First-principles data

hydroxylated monoclinic HfO2(001), with 7.6 bridging OH per nm², surface Hf atom (bonded to 6 O, and to As of the adsorbate; 1.1 Å below the adsorbate-free surface's top heavy atom) beside intact adsorbed AsH3, coverage 0.95 per nm² / r²SCAN ΔSCF on r²SCAN+rVV10 geometries (remark: its lab check passed, but had no case like this; less sure for a transition metal in a compound) / Hf 4f7/2 BE shift from the substrate signal: -0.04 eV / ΔBE_initial(Hf 4f7/2) vs. substrate peak: -0.17 eV / final-state (screening) contribution to the Hf 4f7/2 binding energy shift from the substrate line: 0.13 eV